Calculated properties

r2SCAN+U run on orthorhombic RbVOF3 in Pbam finished: largest spin magnetic moment in an atom-centered sphere = 0.73 μ_B, altermagnetic stabilisation energy, min E_other − min EAM = -7.7 meV per magnetic atom
r2SCAN meta-GGA run on monoclinic Zr4Co2In4Sn in P2/m finished: largest spin magnetic moment in an atom-centered sphere = 1.24 μ_B
r2SCAN meta-GGA run on GdBe3As3 in R-3 finished: largest spin magnetic moment in an atom-centered sphere = 7.00 μ_B
r2SCAN meta-GGA run on orthorhombic CePtIn4 in Cmcm finished: largest spin magnetic moment in an atom-centered sphere = 1.06 μ_B
r2SCAN+U run on tetragonal LiNiInF6 in P42nm finished: largest spin magnetic moment in an atom-centered sphere = 1.76 μ_B, altermagnetic stabilisation energy, min E_other − min EAM = -0.7 meV per magnetic atom
r2SCAN meta-GGA run on monoclinic PdRuO4 in P21/c finished: largest spin magnetic moment in an atom-centered sphere = 0.88 μ_B, altermagnetic stabilisation energy, min E_other − min EAM = -15 meV per magnetic atom
r2SCAN meta-GGA run on Cr8Mn in I4/mmm finished: largest spin magnetic moment in an atom-centered sphere = 3.43 μ_B
r2SCAN+rVV10 run on Li4MnSn2Se7 in Cc finished: largest spin magnetic moment in an atom-centered sphere = 4.29 μ_B, average spin splitting within 1 eV below the valence band maximum = 0.022 eV, splitting between spin-up and spin-down bands averaged over the bottom 1 eV of empty states = 0.036 eV, altermagnetic stabilisation energy, min E_other − min EAM = 0.2 meV per magnetic atom
r2SCAN meta-GGA run on Sc4TaCo5 in P4/mmm finished: largest spin magnetic moment in an atom-centered sphere = 1.39 μ_B
r2SCAN meta-GGA run on orthorhombic Rb2Co3S4 in Ibam finished: largest spin magnetic moment in an atom-centered sphere = 2.18 μ_B, altermagnetic stabilisation energy, min E_other − min EAM = -59 meV per magnetic atom
r2SCAN meta-GGA run on tetragonal ZrFeCoGe2 in I-4m2 finished: largest spin magnetic moment in an atom-centered sphere = 2.75 μ_B
r2SCAN+U run on monoclinic MgNiP4O12 in C2/c finished: largest spin magnetic moment in an atom-centered sphere = 1.74 μ_B, average spin splitting within 1 eV below the valence band maximum = 0.020 eV, splitting between spin-up and spin-down bands averaged over the bottom 1 eV of empty states = 0.005 eV, altermagnetic stabilisation energy, min E_other − min EAM = 0.0 meV per magnetic atom
r2SCAN meta-GGA run on Sc4CoCu in P4/mmm finished: largest spin magnetic moment in an atom-centered sphere = 1.40 μ_B
r2SCAN+U run on orthorhombic YCrGeO5 in Pbam finished: largest spin magnetic moment in an atom-centered sphere = 2.37 μ_B, altermagnetic stabilisation energy, min E_other − min EAM = -33 meV per magnetic atom
r2SCAN meta-GGA run on ThCo2Sn2 in P4/nmm finished: largest spin magnetic moment in an atom-centered sphere = 1.35 μ_B
r2SCAN+U run on Fe3OF7 in Cc finished: largest spin magnetic moment in an atom-centered sphere = 4.02 μ_B, average spin splitting within 1 eV below the valence band maximum = 0.024 eV, splitting between spin-up and spin-down bands averaged over the bottom 1 eV of empty states = 0.008 eV